PtNaCs (#62) by DFT-PBE => theoretical density 6.09 g cm⁻³, E<sub>compound</sub> − E<sub>competing</sub> phases 160 meV/atom, E<sub>coh</sub> 2.47 eV per atom
FeOCl·H2O (Aem2) by r2SCAN+rVV10 => theoretical density 2.35 g cm⁻³, E<sub>coh</sub> 3.97 eV per atom
W<sub>2</sub>Nb<sub>3</sub>Ge<sub>3</sub> (#12) by DFT-r2SCAN => theoretical density 11.22 g cm⁻³, E<sub>compound</sub> − E<sub>competing</sub> phases 53 meV/atom, E<sub>coh</sub> 6.15 eV per atom, density of states at the Fermi level 0.54 per eV per atom
LiSbS<sub>2</sub> (#62) by DFT-r2SCAN => theoretical density 3.57 g cm⁻³, E<sub>compound</sub> − E<sub>competing</sub> phases -14 meV/atom, E<sub>coh</sub> 3.30 eV per atom
Sr2CaWO6 (P21/c) by DFT-PBE => theoretical density 5.79 g cm⁻³, E<sub>compound</sub> − E<sub>competing</sub> phases -41 meV/atom, E<sub>coh</sub> 6.03 eV per atom
SnPtZr (#62) by DFT-r2SCAN => theoretical density 11.16 g cm⁻³, E<sub>compound</sub> − E<sub>competing</sub> phases 287 meV/atom, E<sub>coh</sub> 5.74 eV per atom, density of states at the Fermi level 0.43 per eV per atom
BaAg<sub>2</sub>GeS<sub>4</sub> (#121) by r2SCAN+rVV10 => theoretical density 4.95 g cm⁻³, E<sub>compound</sub> − E<sub>competing</sub> phases -31 meV/atom, E<sub>coh</sub> 4.05 eV per atom [expt.: density = 4.898 g/cm³ (tetragonal, calculated from X-ray cell)]
GeH<sub>4</sub> (#141) by r2SCAN+rVV10 => theoretical density 2.98 g cm⁻³, E<sub>compound</sub> − E<sub>competing</sub> phases 384 meV/atom, E<sub>coh</sub> 2.30 eV per atom, density of states at the Fermi level 0.12 per eV per atom
ZrVF6 (R-3) by r2SCAN+U => theoretical density 3.15 g cm⁻³
Sn<sub>3</sub>Pt<sub>6</sub>Mg<sub>5</sub>Sc (#156) by DFT-PBE => theoretical density 9.60 g cm⁻³, E<sub>compound</sub> − E<sub>competing</sub> phases -17 meV/atom, E<sub>coh</sub> 4.41 eV per atom, density of states at the Fermi level 0.40 per eV per atom
IrOs<sub>7</sub>B<sub>2</sub> (#156) by DFT-PBE => theoretical density 20.06 g cm⁻³, E<sub>coh</sub> 7.92 eV per atom, density of states at the Fermi level 0.62 per eV per atom
FeZrI (P-3m1), no spin by r2SCAN+rVV10 => theoretical density 6.53 g cm⁻³, E<sub>coh</sub> 4.52 eV per atom, density of states at the Fermi level 1.423 per eV per atom
InBiTlF<sub>7</sub> (#8) by r2SCAN+rVV10 => theoretical density 7.22 g cm⁻³, E<sub>compound</sub> − E<sub>competing</sub> phases 50 meV/atom, E<sub>coh</sub> 3.94 eV per atom
Na2Eu2ZnO5 (P3m1) by DFT-r2SCAN => theoretical density 5.88 g cm⁻³, E<sub>compound</sub> − E<sub>competing</sub> phases 37 meV/atom, E<sub>coh</sub> 4.57 eV per atom
litharge (PbO) by r2SCAN+rVV10 => theoretical density 9.34 g cm⁻³, E<sub>compound</sub> − E<sub>competing</sub> phases -197 meV/atom, E<sub>coh</sub> 4.25 eV per atom [expt.: density = 9.14 g/cm³ (litharge, tetragonal, specific gravity), cohesive energy = 3.4214 eV per atom (red, 0 K)]
FeAl3O6 (R3) by r2SCAN+U => theoretical density 4.34 g cm⁻³
PdCuF<sub>6</sub> (#148) by DFT-r2SCAN => theoretical density 4.95 g cm⁻³, E<sub>compound</sub> − E<sub>competing</sub> phases -35 meV/atom, E<sub>coh</sub> 3.27 eV per atom
KCN (#11) by DFT-r2SCAN => theoretical density 1.86 g cm⁻³, E<sub>coh</sub> 4.77 eV per atom [expt.: KCN (Fm-3m): density = 1.55 g/cm³]
CsBF<sub>4</sub> (#62) by DFT-PBEsol => theoretical density 3.42 g cm⁻³ [expt.: density = 3.305 g/cm³ (barite type)]
V<sub>3</sub>BaS<sub>6</sub>Cl<sub>2</sub> (#150) by r2SCAN+rVV10 => theoretical density 3.67 g cm⁻³, E<sub>compound</sub> − E<sub>competing</sub> phases 100 meV/atom, E<sub>coh</sub> 4.63 eV per atom
Sn<sub>2</sub>Pt<sub>2</sub>ZrTh (#160) by DFT-r2SCAN => theoretical density 11.01 g cm⁻³, E<sub>coh</sub> 6.06 eV per atom
CoCu<sub>2</sub>O<sub>4</sub> (#227) by r2SCAN+U => theoretical density 5.91 g cm⁻³, E<sub>compound</sub> − E<sub>competing</sub> phases 19 meV/atom, density of states at the Fermi level 0.06 per eV per atom
BiLiBr<sub>6</sub> (#148) by r2SCAN+rVV10 => theoretical density 4.98 g cm⁻³, E<sub>compound</sub> − E<sub>competing</sub> phases 186 meV/atom, E<sub>coh</sub> 2.29 eV per atom
Ti2Tl2C (P63/mmc) by DFT-r2SCAN => theoretical density 9.72 g cm⁻³, E<sub>coh</sub> 4.69 eV per atom, density of states at the Fermi level 0.389 per eV per atom
TcFeO<sub>3</sub> (#2) by r2SCAN+U => theoretical density 6.16 g cm⁻³
BaZn2P2 (I4/mmm) by DFT-PBE => theoretical density 5.09 g cm⁻³, E<sub>compound</sub> − E<sub>competing</sub> phases 31 meV/atom, E<sub>coh</sub> 2.90 eV per atom, density of states at the Fermi level 0.02 per eV per atom
NiPt<sub>2</sub>Ge (#69) by DFT-r2SCAN => theoretical density 15.61 g cm⁻³, E<sub>compound</sub> − E<sub>competing</sub> phases 16 meV/atom, E<sub>coh</sub> 5.29 eV per atom, density of states at the Fermi level 0.25 per eV per atom
TlCl<sub>3</sub> (#15) by DFT-r2SCAN => theoretical density 3.88 g cm⁻³, E<sub>compound</sub> − E<sub>competing</sub> phases 38 meV/atom, E<sub>coh</sub> 2.33 eV per atom [expt.: TlCl3 (C2/m): cohesive energy = 209 kcal/mol (298 K); TlCl3 (monoclinic, C2/m): density = 4.7 g/cm³]
Co<sub>2</sub>SrAs<sub>2</sub> (#139) by DFT-r2SCAN => theoretical density 6.47 g cm⁻³, E<sub>compound</sub> − E<sub>competing</sub> phases -8 meV/atom, E<sub>coh</sub> 4.01 eV per atom, density of states at the Fermi level 0.55 per eV per atom
MoNbCl<sub>7</sub> (#12) by r2SCAN+U+rVV10 => theoretical density 3.20 g cm⁻³, E<sub>compound</sub> − E<sub>competing</sub> phases 39 meV/atom
Ta<sub>2</sub>TiCAs (#63) by DFT-r2SCAN => theoretical density 11.59 g cm⁻³, E<sub>compound</sub> − E<sub>competing</sub> phases 73 meV/atom, E<sub>coh</sub> 6.99 eV per atom, density of states at the Fermi level 0.46 per eV per atom
PbTl<sub>2</sub>Te<sub>2</sub> (#166) by r2SCAN+rVV10 => theoretical density 8.40 g cm⁻³, E<sub>compound</sub> − E<sub>competing</sub> phases 28 meV/atom, E<sub>coh</sub> 2.95 eV per atom